Simulation summary

Task: estimate the LDA result for ordered BaAl₁.₅Ga₀.₅Se₄ (space group Pm) (remark: doubtful: it includes the strain energy of another functional's geometry).
Answer: E_mix (ref. BaGa₂Se₄ and BaAl₂Se₄, both Cccm) 0.425 meV per atom

Task: estimate the r²SCAN result for the (001) surface of PbO₂ (plumbic oxide) (space group Pnma) (film 5.6 angstroms in thickness).
Answer: electron affinity 7.2 eV

Task: estimate the LDA result for a neutral lanthanum monovacancy in CaLaAgSi₃ (calcium lanthanum silver silicide) (space group Fmmm) (vs. pure elements, 24 atoms/cell).
Answer: energy of formation 4.2 eV

Q: What does vdW-DF2 give for the (11-20) surface of NiAu₂Sb₆ (nickel gold antimonide) (space group P-31m) (film 13.6 angstroms in thickness)?
A: The WF is 4.9 eV.

Q: What does r²SCAN+D3(BJ)-ATM give for ZrTa₂N (zirconium tantalum nitride) (space group P4/nmm)?
A: The cell volume per atom is 15 Å3/atom.

Task: estimate the r²SCAN result for a neutral Ga interstitial in InGa5P4As2 (space group C222) (24-atom cell).
Answer: largest displacement of a host atom 0.120 angstrom

Task: estimate the rVV10 result for a sheet of Li2IrCl6 (space group R-3) (1 layer).
Answer: formation energy from the elements -1.2 eV/atom

Task: estimate the r²SCAN result for Mg₂Rh₄AlSi (magnesium rhodium aluminum silicide) (space group P4/mmm).
Answer: density of states N(E) averaged over approximately EF ± 0.4 eV 0.176 states/eV per atom